We ran G0W0 from r2SCAN (with r2SCAN's spin-orbit coupling added) on PbPdF6 (space group R-3) and found that its calculated lowest direct G₀W₀ quasiparticle gap including SOC is 4.60 eV and its smallest vertical gap minus band gap by single-shot GW including spin-orbit effects is 0.36 eV.
When LiSbSe2 (space group R-3m) is calculated with G0W0 from r2SCAN (with r2SCAN's spin-orbit coupling added), the calculated lowest direct G₀W₀ quasiparticle gap including SOC is 1.11 eV and the smallest vertical gap minus band gap by single-shot GW including spin-orbit effects is 0.03 eV.
We ran G0W0 from r2SCAN (with r2SCAN's spin-orbit coupling added) on K2PtH6 (potassium hexahydridoplatinate) (space group Fm-3m) and found that its calculated lowest direct G₀W₀ quasiparticle gap including SOC is 6.63 eV and its smallest vertical gap minus band gap by single-shot GW including spin-orbit effects is 0.17 eV.
We ran G0W0 from r2SCAN (with r2SCAN's spin-orbit coupling added) on Bi(TeO3)F (space group P21/c) and found that its calculated lowest direct G₀W₀ quasiparticle gap including SOC is 4.63 eV and its smallest vertical gap minus band gap by single-shot GW including spin-orbit effects is 0.00 eV.
We ran G0W0 from r2SCAN (with r2SCAN's spin-orbit coupling added) on Ba4ZrB9N9F12 (space group C2) and found that its calculated lowest direct G₀W₀ quasiparticle gap including SOC is 6.84 eV and its smallest vertical gap minus band gap by single-shot GW including spin-orbit effects is 0.10 eV.
We ran G0W0 from r2SCAN (with r2SCAN's spin-orbit coupling added) on Na5MgSnSb (space group Pmmn) and found that its calculated lowest direct G₀W₀ quasiparticle gap including SOC is 0.80 eV and its smallest vertical gap minus band gap by single-shot GW including spin-orbit effects is 0.00 eV.
We ran G0W0 from r2SCAN (with r2SCAN's spin-orbit coupling added) on ordered Na0.5Li1.5ZnI4 (space group R-3m) and found that its calculated lowest direct G₀W₀ quasiparticle gap including SOC is 3.95 eV and its smallest vertical gap minus band gap by single-shot GW including spin-orbit effects is 0.00 eV.
We ran G0W0 from r2SCAN (with r2SCAN's spin-orbit coupling added) on GaPO4 (gallium orthophosphate) (space group I-4) and found that its calculated lowest direct G₀W₀ quasiparticle gap including SOC is 8.96 eV and its smallest vertical gap minus band gap by single-shot GW including spin-orbit effects is 0.37 eV.
We ran G0W0 from r2SCAN (with r2SCAN's spin-orbit coupling added) on CaGa2SbH2 (space group P1) and found that its calculated lowest direct G₀W₀ quasiparticle gap including SOC is 1.41 eV and its smallest vertical gap minus band gap by single-shot GW including spin-orbit effects is 0.29 eV.
We ran G0W0 from r2SCAN (with r2SCAN's spin-orbit coupling added) on CaHgCl4 (space group I41/a) and found that its calculated lowest direct G₀W₀ quasiparticle gap including SOC is 4.95 eV and its smallest vertical gap minus band gap by single-shot GW including spin-orbit effects is 0.00 eV.
When KBa2NH2 (space group R-3m) is calculated with G0W0 from r2SCAN (with r2SCAN's spin-orbit coupling added), the calculated lowest direct G₀W₀ quasiparticle gap including SOC is 2.85 eV and the smallest vertical gap minus band gap by single-shot GW including spin-orbit effects is 0.05 eV.
When Na2ScIO6 (space group R-3) is calculated with G0W0 from r2SCAN (with r2SCAN's spin-orbit coupling added), the calculated lowest direct G₀W₀ quasiparticle gap including SOC is 5.28 eV and the smallest vertical gap minus band gap by single-shot GW including spin-orbit effects is 0.09 eV.
We ran G0W0 from r2SCAN (with r2SCAN's spin-orbit coupling added) on KBaInBr4 (space group Cc) and found that its calculated lowest direct G₀W₀ quasiparticle gap including SOC is 5.10 eV and its smallest vertical gap minus band gap by single-shot GW including spin-orbit effects is 0.09 eV.
When KBiO2 (space group C2/c) is calculated with G0W0 from r2SCAN (with r2SCAN's spin-orbit coupling added), the calculated lowest direct G₀W₀ quasiparticle gap including SOC is 3.19 eV and the smallest vertical gap minus band gap by single-shot GW including spin-orbit effects is 0.00 eV.
When Na3VO4 (trisodium vanadate) (space group Pmn21) is calculated with G0W0 from r2SCAN, the calculated lowest direct G₀W₀ quasiparticle gap including SOC is 7.09 eV and the smallest vertical gap minus band gap by single-shot GW including spin-orbit effects is 0.05 eV.
When NaLiTe (space group Pnma) is calculated with G0W0 from r2SCAN (with r2SCAN's spin-orbit coupling added), the calculated lowest direct G₀W₀ quasiparticle gap including SOC is 3.97 eV and the smallest vertical gap minus band gap by single-shot GW including spin-orbit effects is 0.00 eV.